| formula | space group | system | method | remark | result | experiment |
|---|---|---|---|---|---|---|
| ordered GaTe0.75Se0.25 | P3m1, No. 156 | - | PBE+D3 | - | volume 29.6 Å³/atom | - |
| Au4C3 | R-3m, No. 166 | - | PET-OMat-S (machine-learned potential) | doubtful: it relaxed to a cell whose proportions differ from the given one's by over 8% | lowest optical phonon at the zone centre (negative if imaginary) -63.48 cm⁻¹ | - |
| ordered TiSi0.625Ge0.375 | Pm, No. 6 | +2% [010] uniaxial strain | MACE-MPA-0 (machine-learned potential) | - | volume 15.5 Å³/atom | - |
| TiNbB2 | P4/mmm, No. 123 | cell parameters taken from TiNbC2 | DFT-PBE | - | elastic Debye temperature 747.8 K | - |
| ordered Sn0.2Si0.8C | I-4m2, No. 119 | +1.5% equibiaxial strain in (100) | DFT-PBE | doubtful | hole mass (harmonic mean over directions) 0.528 m_e | - |
| In2CoF4 | I4/mmm, No. 139 | - | PET-OMat-S (machine-learned potential) | - | volume 17.4 Å³/atom | - |
| In3GaO6 | R3 | +1.6% biaxial strain in the (10-10) plane, other dimensions held | DFT-PBEsol | - | mean distance to the nearest neighbour 2.070 Å; shortest distance from In to its first shell of neighbours 2.127 Å; longest distance from In to its first shell of neighbours 2.319 Å | - |
| ordered VS1.5Se0.5 | - | freestanding sheet, +1% in-plane biaxial strain | SevenNet-l3i5 (machine-learned potential) | - | energy relative to the unstrained cell 2.272 meV/atom; mean in-plane stress, positive in tension 1.197 N/m | - |
| ordered Ga0.5Al0.5As | C222, No. 21 | -1.5% equibiaxial strain in (010) | PET-OMAD-S (machine-learned potential) | - | volume 22.5 Å³/atom | - |
| Sc2GaN3 | P-3m1, No. 164 | - | DFT-PBEsol | - | calculated smallest direct gap 1.967 eV | - |
| Ba3HfZr2O9 | Cmmm | +3% biaxial strain in the (001) plane | DFT-PBEsol | doubtful | hole mass (harmonic mean over directions) 1.224 m_e | - |
| alpha-Ta | - | - | MS2 | - | bulk modulus 209 GPa | bulk modulus 200 GPa (300 K) |